Computed values

Q: What does r2SCAN+rVV10 give for Au incorporated on the Hg sublattice in CdHgMg2Se4 in I-42m (sublattice concentration 1/4)?
A: The substitution energy is 1.59 eV.

Q: What does rev-vdW-DF2 give for Ta substituting for Nb (site 3 of 3) in Nb3WS8 in Cm (1 in 12)?
A: The density of states within about 0.4 eV of the Fermi level is 0.553 states/eV per atom.

Q: What does DFT-PBEsol give for Ti incorporated on the Hf sublattice (3-fold site) in CrHf4N3 in P6_3/mmc (12.5% Ti-doped)?
A: The lattice constant a is 3.132 Å, the lattice constant c is 24.20 Å, the mean distance from the doped site to its 3 nearest neighbours is 2.139 Å and the change in volume per atom is -1.974 %.

Q: What does DFT-PBEsol give for Ni5Pt3 in P4/mmm?
A: The lowest optical phonon at the zone centre (negative if imaginary) is 63.89 cm⁻¹.

Q: What does SevenNet-0+D3(BJ) (machine-learned potential) give for Re incorporated on the Zn sublattice in ilmenite O3SnZn (sublattice concentration 1/8)?
A: The substitution energy is 3.44 eV.

Q: What does DFT-r2SCAN give for AsCaNi2Si in I4mm?
A: The lattice constant a is 3.994 Å, the lattice constant c is 9.765 Å, the density is 5.552 g/cm³, the mean distance to the nearest neighbour is 2.455 Å and the shortest distance between two atoms is 2.279 Å.

Task: estimate the DFT-r2SCAN result for the (110) surface plane of HfMg2Zn3 in P4/mmm (8.9 Å thick layer).
Answer: work function 3.88 eV

Task: estimate the HSE06+D3 result for a sheet of Hf4ZrSe10 in C2/m (2 layers).
Answer: cleavage energy 0.26 J/m2

Task: estimate the N12 result for the (010) surface of Y3Ru2Ge4 in C2/m (8.6 Å film) (remark: doubtful: it includes the strain energy of another functional's geometry).
Answer: surface energy 1.65 J/m2

Task: estimate the r2SCAN+D3(BJ)-ATM result for the (010) surface plane of ordered Rb0.5K0.5C in Pnma (8.6 Å thick layer).
Answer: surface energy 0.36 J/m2

Q: What does DFT-HSE06 give for a neutral Cd-on-Ni antisite defect in CdF6NiRb2 in Fm-3m (calculated in a cell of 40 atoms) (remark: not the ground state)?
A: The calculated widest gap near the Fermi level is 5.214 eV, the calculated gap between filled and empty levels is 5.214 eV, the net spin moment of the cell is 6 μB and the largest spin moment on one atom is 1.794 μB.

Q: What does DFT-PBEsol give for the (11-20) surface plane of dhcp FeH (3.9 Å thick layer)?
A: The density of states within about 0.2 eV of the Fermi level is 0.615 states/eV per atom, the spin polarisation near the Fermi level is -53.79 % and the largest spin moment on one atom is 2.409 μB.

Q: What does DFT-HSE06 give for the (100) surface plane of CGe2Mo2Y2 in C2/m (9.2 Å thick layer)?
A: The work function is 3.39 eV.

Q: What does HISS+SOC give for the (001) surface plane of LiLuS2 in I4_1/amd (8.1 Å thick layer)?
A: The calculated smallest direct gap is 3.590 eV.

Q: What does SevenNet-l3i5 (machine-learned potential) give for P incorporated on the N sublattice (next to 1 Ti and 5 Zr) in ordered Zr0.75Ti0.25N in P-1 (sublattice concentration 1/16)?
A: The substitution energy is 2.35 eV.

Q: What does DFT-r2SCAN give for a neutral Cd-on-Te antisite defect (next to 4 Zn) in ordered Cd0.25Zn0.75Te in P-4m2 (calculated in a cell of 32 atoms)?
A: The mean outward shift of the defect site's first shell of neighbours is 0.030 Å and the largest shift of a host atom is 0.108 Å.

Task: estimate the MS-B86bl result for Y6Sn3N2 in I4/mmm (remark: doubtful: it includes the strain energy of another functional's geometry).
Answer: energy of formation -1.09 eV/atom

Q: What does DFT-PBEsol give for the (110) surface plane of AgCl in P4_2/mnm (12.5 Å thick layer) (remark: doubtful: the cells may differ in a second way, such as a distortion that only some of them made, so their differences needn't come from the stated change)?
A: The ionization energy is 6.27 eV.
In experiments on AgCl (Fm-3m), the ionisation energy is 6 eV (photoemission threshold).

Q: What does DFT-PBEsol give for the (100) surface plane of PdTa3 in Cmmm (5.2 Å thick layer)?
A: The surface energy is 2.81 J/m2.

Task: estimate the DFT-r2SCAN result for a neutral B-on-Rh antisite defect in BRh6Ti2 in Fm-3m (calculated in a cell of 36 atoms).
Answer: mean outward shift of the defect site's first shell of neighbours -1.007 Å and largest shift of a host atom 1.007 Å

Task: estimate the DFT-HSE06 result for Ru6V5Zn in Cmmm.
Answer: density of states within about 0.4 eV of the Fermi level 0.770 states/eV per atom

Q: What does vdW-DF give for I incorporated on the Se sublattice (2-fold site) in a sheet of GaSe2 (sublattice concentration 1/48)?
A: The net spin moment of the cell is 1 μB and the largest spin moment on one atom is 0.287 μB.

Task: estimate the r2SCAN+D3(BJ) result for P incorporated on the Se sublattice (site 5 of 5) in Hf2SSe5Ti in Cm (sublattice concentration 1/15).
Answer: substitution energy 1.92 eV

Task: estimate the DFT-PBEsol result for a slab cut parallel to the (10-10) plane of Ag6Ba2La (thickness ≈ 7 Å, indexed as {11-20} in the underlying hexagonal cell, Cd substituted for the outermost Ag) (remark: doubtful).
Answer: density of states within about 0.2 eV of the Fermi level 0.945 states/eV per atom